V<sub>3</sub>Sb(110) grown on ScAlO<sub>3</sub>(100) | r2SCAN+rVV10 | minimum distance across the interface d<sub>min</sub> 1.89 angstrom | interfacial dipole energy 0.263 eV
ZrSe<sub>3</sub>(101) grown on SiO<sub>2</sub>(101) [P4<sub>3</sub>2<sub>1</sub>2] | r2SCAN+rVV10 | minimum distance across the interface d<sub>min</sub> 2.06 angstrom